Crystal; Case; Method; Remark; Shortest distance from the molecule's Mo to the surface's O [Å]; Shortest distance from the molecule's Cl to the surface's Al [Å]; Elongation of the molecule's most stretched Mo-Cl bond on adsorption [%]; Net Bader charge of the adsorbed molecule [e]
bare amorphous Al2O3; MoCl5 adsorbed, 1.11 nm² cell; r²SCAN+rVV10; "one patch of a glass that a learned potential made; the adsorbed molecule has a nearly broken bond"; 1.90; 2.19; 23; -0.39